Computed values

ordered Ta1.5Nb0.5O5 (Cm, no. 8), +1.6% biaxial strain in the (001) plane, other dimensions held by r2SCAN (remark: doubtful) → average electron effective mass 0.48 m_e